Simulation summary

Compound; System; Method; Remark; Result
Hf–N bond scission in Hf(OH)₃-NH₂ (oxidized Hf nitride surface cluster) by aqueous H₂O₂ with retention of the O–O bond; 1 M etchant, 3 more waters treated explicitly, bond from the metal to the incoming group forms first; r²SCAN-D4/SMD//B3LYP-D4; "this method missed its lab check; includes the metal's uptake of water; the metal may hold too few waters"; "ΔG_RC relative to isolated reactants (T = 25 °C) -128.4 kJ/mol; G(TS1) − G(separated reactants) for Hf–O formation at 25 °C -92.9 kJ/mol; relative Gibbs energy of intermediate 1 (bond intact, new group other than H2O on the metal center, 25 °C, separated reactants = 0) -113.7 kJ/mol; free energy at 25 °C of the second activated complex (2 hydrogen transfers) relative to the sum of the individual reactant free energies -102.3 kJ/mol; Gibbs free energy of the second intermediate (bond intact, new non-water ligand on the metal) relative to the separated reactants at 25 °C -136.4 kJ/mol; Gibbs free energy of TS3 (2 H transfers) relative to the separated reactants at 25 °C -131.9 kJ/mol"
aqueous Si-O scission with HF₂⁻ as the etching species (SiF₃-OSiH₃ cluster for SiO₂); associative pathway, 6 additional explicit waters, etchant concentration 1 mol/L; ωB97M-V/C-PCM//B3LYP-D4; this method missed its lab check; "ΔG_RC relative to isolated reactants (T = 25 °C) 28.8 kJ/mol; Gibbs free energy of the first transition state (Si-F bond formation and H transfer) relative to the separated reactants at 25 °C 35.3 kJ/mol; relative free energy ΔG of the adduct IM1 at 25 °C (separated reactants taken as zero) -17.4 kJ/mol; Gibbs energy change from the separated reactants to transition state 2 (formation of the Si–F bond accompanied by hydrogen transfer) at 25 °C 1.9 kJ/mol; Gibbs free energy change from the separated reactants to the second intermediate, an adduct, at 25 °C -25.6 kJ/mol; relative free energy ΔG of the adduct INT3 at 25 °C with the separated reactants as reference -37.4 kJ/mol"
the aqueous oxidation of the Ge-Se bond of GeH2(OH)-SeGeH3 (a cluster model of GeSe) by H2O2; 3 further explicit waters, etchant at 1 mol/L, multistep oxidation; LC-ωPBE-D3(BJ)/SMD//B3LYP-D4; this method missed its lab check; "ΔG_RC relative to isolated reactants (T = 25 °C) 21.3 kJ/mol; Gibbs energy of the first transition state relative to the separated reactants, Se-O forms, O-O breaks and 2 H transfers, 25 °C 168.0 kJ/mol; Gibbs energy of the first intermediate relative to the separated reactants (with the bond whole after the oxidant has split, 25 °C) -77.5 kJ/mol; free energy at 25 °C of the second activated complex (2 hydrogen transfers) relative to the sum of the individual reactant free energies -62.9 kJ/mol; Gibbs energy of the second intermediate relative to the separated reactants (with the bond whole after the oxidant has split, 25 °C) -94.4 kJ/mol; Gibbs energy of the third transition state relative to the separated reactants (Ge-O forms, Ge-Se breaks and H transfer, 25 °C) -77.5 kJ/mol"
Zn-Te bond breaking by acid hydrolysis (H₃O⁺, aqueous) in the Zn(OH)(H₂O)₂-TeH cluster model of ZnTe; 3 extra explicit H2O, [etchant] = 1 M, hydrolysis pathway; ωB97M-V/SMD//B3LYP-D4; "this method missed its lab check; includes the metal's uptake of water; the metal may hold too few waters"; "ΔG_RC relative to isolated reactants (T = 25 °C) -39.7 kJ/mol; transition-state Gibbs energy with respect to the separated reactants (Zn–Te scission, 25 °C) 0.6 kJ/mol; Gibbs free energy of the product complex relative to the separated reactants at 25 °C -21.4 kJ/mol"